Simulation summary

SiO<sub>2</sub>(101) surface in the α-cristobalite phase with a silanol number of 4.9 OH/nm² (single silanols), etch step (*NH)Si(CH3)3 + HCl(g) → *NH2 + SiCl(CH3)3(g) (HCl breaking the last Si-N back bond), 1.63 nm² surface cell by r2SCAN+rVV10 -> pre-reaction highest occupied energy level of the slab with respect to vacuum -6.78 eV, position of the slab's lowest empty level prior to reaction, with the vacuum level set to zero -1.37 eV, slab HOMO energy vs. vacuum after reaction, with any gas-phase product removed -7.46 eV, slab LUMO energy vs. vacuum after reaction, with any gas-phase product removed -1.42 eV